Simulation summary

| Crystal | Space group | Theory | Result |
|---|---|---|---|
| SrLu₂H₄O₂ | I4/mmm, No. 139 | G0W0@r2SCAN | electrons' onset of fast impact ionisation by G0W0 8.4 eV; computed band gap by G0W0, as the ionisation rates use it 2.07 eV; holes' onset of fast impact ionisation by G0W0 17.0 eV; lifetime of electrons 15 eV above the conduction bottom by G0W0 0.81 fs |
| Cs₂Pt (cesium platinide) | P6₃/mmc, No. 194 | G0W0@r2SCAN | electrons' onset of fast impact ionisation by G0W0 4.3 eV; computed band gap by G0W0, as the ionisation rates use it 2.27 eV; holes' onset of fast impact ionisation by G0W0 8.2 eV; lifetime of electrons 15 eV above the conduction bottom by G0W0 0.91 fs |
| HgTa₃O₇F₃ | Amm2, No. 38 | G0W0@r2SCAN | electrons' onset of fast impact ionisation by G0W0 10.5 eV; computed band gap by G0W0, as the ionisation rates use it 2.22 eV; lifetime of electrons 15 eV above the conduction bottom by G0W0 1.80 fs |
| Mg2InPN4 | Pmn21 | G0W0@r2SCAN | electrons' onset of fast impact ionisation by G0W0 9.9 eV; computed band gap by G0W0, as the ionisation rates use it 3.70 eV; holes' onset of fast impact ionisation by G0W0 7.1 eV; lifetime of electrons 15 eV above the conduction bottom by G0W0 1.45 fs |
| TlTaO₃F₂ | Cc, No. 9 | G0W0@r2SCAN | electrons' onset of fast impact ionisation by G0W0 8.7 eV; computed band gap by G0W0, as the ionisation rates use it 3.31 eV; holes' onset of fast impact ionisation by G0W0 5.9 eV; lifetime of electrons 15 eV above the conduction bottom by G0W0 1.97 fs |